Q: What does DFT (r2SCAN) give for an O atom (bonded to 2 In and 2 Zn; 2.79 Å from the defect) at interstitial H (charge +1; as a hydroxyl; nearest metals Zn at 2.4 Å, In at 2.6 Å, Ga at 2.6 Å, In at 2.8 Å and In at 2.9 Å) in a-InGaZnO4 cooled at a rate of 270 × 10¹² K/s (remark: such values missed their lab check; a learned potential made the glass)?
A: The ¹⁷O quadrupolar coupling constant C_Q is -0.90 MHz and the ηQ is 0.86.